Calculated properties

a free-standing (001) film of 6 cation layers cut from monoclinic (P21/c) ZrO2, with 1 × (O added as a peroxide) on each face per 27 Å² cell by one-shot HSE06 on r2SCAN+rVV10 orbitals and geometries (remark: not checked against measurements; the k-mesh can miss a band edge) -> electron affinity from the bulk CBM, averaged over both surfaces 2.98 eV
free-standing HfO<sub>2</sub> slab (parent phase: monoclinic P21/c, orientation: (-101), cation layers: 8), with 1 × (O replaced by NH) on each face per 35 Å² cell by one-shot HSE06 on r2SCAN+rVV10 orbitals and geometries (remark: not checked against measurements; sensitive to the arrangement of H; the k-mesh can miss a band edge) -> electron affinity from the bulk CBM, averaged over both surfaces 1.38 eV